Calculated properties

| formula | case | theory | remark | result |
|---|---|---|---|---|
| gaseous GaCl2(Me-amd) | Me-amd: N,N'-dimethylacetamidinato | PBE0-D3(BJ) | - | permanent dipole moment 6.52 D; highest occupied molecular orbital (HOMO) energy -6.80 eV; calculated HOMO-LUMO energy gap 6.22 eV; ZPE 352.1 kJ/mol; S°(298 K) 489 J/(mol K); strongest IR band position (harmonic) 1601 cm-1 |
| polar orthorhombic (Pca21) Hf0.5Zr0.5O2 with Bi on 18.8% of the cation sites and compensating vacancies on 4.69% of the O sites | stress-free, one quasi-random Hf13Zr13Bi6O61 cell, single domain, axis 1 the long one and 3 along the polarization as counted from fluorite | DFT (r2SCAN) | not checked against measurements | piezoelectric stress coefficient e33 -0.10 C m⁻²; piezoelectric stress coefficient e31 -0.86 C m⁻²; piezoelectric stress coefficient e32 -1.90 C m⁻²; piezoelectric stress coefficient e15 -0.12 C m⁻²; piezoelectric stress coefficient e24 0.56 C m⁻² |